Simulation summary

Within DFT (PBEsol), the (100) surface of Al5PSb4 (space group I-4) (19.0 Å film) is found to have a mean nearest-neighbor separation of 2.529 Å, a distance between the top and bottom atomic planes of the slab of 18.28 Å and a smallest interatomic separation of 2.380 Å.

The (11-20) surface of BaRhCu2 (space group R3m) (6.4 Å film) was studied in DFT (r2SCAN), where its mean nearest-neighbor separation equals 2.532 Å, its distance between the top and bottom atomic planes of the slab equals 5.050 Å and its smallest interatomic separation equals 2.418 Å.

Within DFT (PBEsol), the (11-20) surface of SmCuO2 (space group R-3m) (3.6 Å film) is found to have a mean nearest-neighbor separation of 1.872 Å, a distance between the top and bottom atomic planes of the slab of 1.716 Å and a smallest interatomic separation of 1.767 Å.

Within DFT (r2SCAN), the (110) surface of Hf2AgCu (space group P4mm) (11.7 Å film) is found to have a mean nearest-neighbor separation of 2.744 Å, a distance between the top and bottom atomic planes of the slab of 9.572 Å and a smallest interatomic separation of 2.627 Å.

A film with its surfaces parallel to the (101) planes of Mn2TaTi3 (about 11 Å thick (on the ordered crystal's own axes), with Cu for the outermost Mn) was studied in DFT (PBEsol), where its mean nearest-neighbor separation equals 2.508 Å, its thickness between the outermost atoms equals 10.48 Å and its distance from a substituted site to the nearest host atom in the film equals 2.497 Å.

Within hybrid DFT (HSE06), the (11-20) surface of potassium hexafluorobromate (space group R-3m, no. 166) (7.7 Å film) is found to have a mean nearest-neighbor separation of 1.952 Å, a distance between the top and bottom atomic planes of the slab of 6.790 Å and a smallest interatomic separation of 1.780 Å.

The (11-20) surface of Zn3Mg2S2Te3 (space group R3m, no. 160) (8.4 Å film) was studied in hybrid DFT (HSE06), where its mean nearest-neighbor separation equals 2.455 Å, its distance between the top and bottom atomic planes of the slab equals 7.346 Å and its smallest interatomic separation equals 2.263 Å.

Within DFT (r2SCAN), the (001) surface of AlMo4S8 (space group I-4m2, no. 119) (14.5 Å film) is found to have a mean nearest-neighbor separation of 2.303 Å, a distance between the top and bottom atomic planes of the slab of 12.49 Å and a smallest interatomic separation of 2.269 Å.

Within DFT (r2SCAN), the (10-11) surface of Pt2Te (space group P6_3/mmc, no. 194) (12.6 Å film) is found to have a mean nearest-neighbor separation of 2.629 Å, a distance between the top and bottom atomic planes of the slab of 11.18 Å and a smallest interatomic separation of 2.534 Å.

Within DFT (r2SCAN), the (001) surface of Sc2As (space group P4/nmm) (22.3 Å film) is found to have a mean nearest-neighbor separation of 2.796 Å, a distance between the top and bottom atomic planes of the slab of 19.95 Å and a smallest interatomic separation of 2.751 Å.

Within DFT (r2SCAN), the (110) surface of ScMg4Se5 (space group I4/mmm, no. 139) (10.8 Å film) is found to have a mean nearest-neighbor separation of 2.667 Å, a distance between the top and bottom atomic planes of the slab of 8.477 Å and a smallest interatomic separation of 2.555 Å.

The (11-20) surface of V4AuC2S (space group P-6m2) (7.5 Å film) was studied in DFT (r2SCAN), where its mean nearest-neighbor separation equals 2.104 Å, its distance between the top and bottom atomic planes of the slab equals 7.041 Å and its smallest interatomic separation equals 1.891 Å.